When Nb2InC (niobium indium carbide) [R3m, no. 160] is calculated with r2SCAN meta-GGA, the crystal density is 8.229 g/cm3, the mean nearest-neighbour (NN) spacing is 2.400 Å, the unit-cell parameter a is 3.164 Å, the c is 21.83 Å and the mean bond length between the In site and its 13 nearest neighbours is 3.145 Å. Experiment gives Nb2InC (P63/mmc) a density of 8.3 g/cm³. When BaB2SiO6 [R-3] is calculated with r2SCAN meta-GGA, the crystal density is 4.263 g/cm3, the mean nearest-neighbour (NN) spacing is 1.551 Å, the unit-cell parameter a is 4.766 Å, the c is 16.82 Å and the mean bond length between the Ba site and its 6 nearest neighbours is 2.718 Å. When tetragonal lead(II) titanate (under uniaxial strain of -2.4% in the [100] direction) is calculated with r2SCAN meta-GGA, the crystal density is 7.593 g/cm3, the mean nearest-neighbour (NN) spacing is 1.985 Å, the shortest center-to-vertex distance in the Pb coordination polyhedron is 2.479 Å, the distance from lead to the furthest atom in its first coordination sphere is 2.797 Å and the mean transverse strain ε_trans is 2.103 %. As measured, unstrained PbTiO3 (P4mm) has a density of 7.9 g/cm³ (single crystal). When Sn2ZrS4Te2 [P3m1, no. 156] is calculated with rVV10, the crystal density is 4.985 g/cm3, the mean nearest-neighbour (NN) spacing is 2.707 Å, the unit-cell parameter a is 3.841 Å, the c is 18.57 Å and the average distance from the Sn site to the atoms in its nearest-neighbour shell is 2.657 Å. When TaSi [Cmcm] is calculated with r2SCAN meta-GGA, the crystal density is 11.47 g/cm3, the mean nearest-neighbour (NN) spacing is 2.483 Å, the unit-cell parameter a is 3.470 Å, the b-axis lattice constant is 9.268 Å, the c is 3.762 Å and the mean bond length between the Ta site and its 7 nearest neighbours is 2.637 Å. When GeNbSi2C3Sn [Cm, no. 8] is calculated with r2SCAN meta-GGA, the crystal density is 5.119 g/cm3, the mean nearest-neighbour (NN) spacing is 1.989 Å, the unit-cell parameter a is 6.195 Å, the b-axis lattice constant is 6.982 Å, the c is 5.974 Å and the lattice angle β of the conventional cell is 109.0 degrees. We ran r2SCAN meta-GGA on Ba2Au2AsP [Amm2] and found that its crystal density is 8.028 g/cm3, its mean nearest-neighbour (NN) spacing is 2.878 Å and its average distance d_avg from Au to the 3 nearest atoms is 2.601 Å. When Ca2MgSe3 [Immm, no. 71] is calculated with DFT (PBEsol), the crystal density is 3.997 g/cm3, the mean nearest-neighbour (NN) spacing is 2.818 Å, the unit-cell parameter a is 4.043 Å, the b-axis lattice constant is 5.782 Å, the c is 12.13 Å and the mean bond length between the Se site and its 6 nearest neighbours is 2.871 Å. We ran r2SCAN meta-GGA on LiCa2AlO4 [I-42m, no. 121] and found that its crystal density is 2.646 g/cm3, its mean nearest-neighbour (NN) spacing is 1.951 Å, its unit-cell parameter a is 5.116 Å, its c is 8.541 Å and its mean bond length between the Ca site and its 4 nearest neighbours is 2.216 Å. We ran r2SCAN meta-GGA on SrSbS2Cl [C2/m, no. 12] and found that its crystal density is 3.514 g/cm3, its mean nearest-neighbour (NN) spacing is 2.661 Å, its unit-cell parameter a is 14.07 Å, its b-axis lattice constant is 4.062 Å, its c is 10.22 Å and its lattice angle β of the conventional cell is 90.44 degrees. We ran r2SCAN meta-GGA on Pt2Ge [P63/mmc, no. 194] and found that its crystal density is 16.32 g/cm3, its mean nearest-neighbour (NN) spacing is 2.561 Å, its unit-cell parameter a is 4.169 Å, its c is 6.259 Å and its average distance from the Pt site to the atoms in its nearest-neighbour shell is 2.856 Å. We ran DFT (PBEsol) on YInCu2O4 [P-3m1, no. 164] ((1,1) superlattice) and found that its crystal density is 5.681 g/cm3, its mean nearest-neighbour (NN) spacing is 1.916 Å, its unit-cell parameter a is 3.420 Å, its c is 11.39 Å, its average distance d_avg from Y to the 6 nearest atoms is 2.242 Å and its average distance d_avg from In to the 6 nearest atoms is 2.216 Å.